Q: What does r2SCAN+rVV10 give for La5Sn3 in #193?
A: The maximum magnetic moment on an individual atom is 0.32 μ_B, the saturation magnetization is 0.12 T, the modulus of the electron spin polarization P(EF) is 59 % and the lowest energy among non-FM spin configurations, referenced to FM is 22 meV per magnetic atom.